DFT results

r2SCAN meta-GGA gives the Re_Mo defect (14-fold site) in Ta₂Mo₃ [No. 139] (site fraction 1/15) a cell parameter a of 3.195 Å, a lattice constant c of 16.07 Å, a ⟨dNN⟩ (dopant site, 14-fold coordination) of 2.945 Å and an atomic volume change ΔΩ/Ω0 of -0.235 %.

vdW-DF-cx+U predicts that ordered Cd₀.₆Zn₀.₄Te₀.₆Se₀.₄ [No. 8] has a hole effective mass mh* harmonically averaged over directions of 0.154 m₀.

rMGGAC gives In3Ga3PAs5 [R3] a median optical transition energy of 4.812 eV.

DFT (PBEsol) gives the orthorhombic iridium monosilicide(110) surface (7.0 Å thick film) a calculated band gap Eg of 0.0 eV.

MACE-MPA-0 (machine-learned potential) gives Ru₂O₅ [No. 12] a volume of 13 Å³ per atom.

TM gives a neutral In vacancy (site 5 of 5) in In5GaAl2As8 [Pm] (32-atom cell) a calculated largest spacing between adjacent energy levels near the Fermi level of 0.371 eV and a calculated electronic gap between occupied and empty levels of 0.000 eV.

DFT-LDA predicts that the Sb_S defect in ordered W₀.₅Mo₀.₅S₀.₅Se₁.₅ [No. 25] (site fraction 1/8) (remark: doubtful) has a net spin magnetic moment per cell of 0.005 Bohr magnetons and a maximum atom-resolved spin moment of 0.000 Bohr magnetons.

r2SCAN meta-GGA predicts that the Oᵢ⁰ defect in Li₂CrCl₄ [No. 15] (calculated in a cell of 28 atoms) (remark: not the ground state) has a net spin magnetic moment per cell of 14 Bohr magnetons and a maximum atom-resolved spin moment of 3.581 Bohr magnetons.

r2SCAN meta-GGA predicts that the TiIr₂RhAl₄(112̄0) surface [No. 166] (6.4 Å thick film) (remark: not the ground state) has a mean nearest-neighbor separation of 2.531 Å, a slab thickness between the outermost nuclei of 4.720 Å and a minimum atomic pair distance r_min of 2.432 Å.

DFT (PBEsol) gives PtGaSi [P4/nmm] an average DOS within approximately ±0.2 eV of the Fermi level of 0.336 states/eV per atom.

DFT (PBEsol) predicts that the Si_In defect (8-fold site) in Sr₃Mg₂In₉ [No. 12] (site fraction 1/18) has a substitution energy E_sub of 0.8 eV.

r2SCAN meta-GGA gives the (110) surface of RhNi3Al4 [P4/mmm] (8.2 Å film) a surface energy γ of 1.8 J m⁻².

r2SCAN meta-GGA gives the Sn_As defect (site 3 of 4) in InAl₂As₂Sb [No. 156] (site fraction 1/12) a substitution energy E_sub of 1.9 eV.

mBEEF gives the V_N⁰ defect (3-fold site) in HPN₂ [No. 19] (calculated in a cell of 32 atoms) a net spin magnetic moment per cell of 1 Bohr magnetons and a maximum atom-resolved spin moment of 0.263 Bohr magnetons.

r²SCAN+SOC gives a neutral W-on-Ti antisite in TiTa2W5 [I4/mmm] (32-atom cell, from the pure elements) (remark: doubtful: it includes the strain energy of another functional's geometry) a defect formation enthalpy ΔHf of -0.5 eV.

DFT (PBEsol) gives TlNbOF4 [C2] a calculated largest spacing between adjacent energy levels near the Fermi level of 3.903 eV and a calculated electronic gap between occupied and empty levels of 3.903 eV.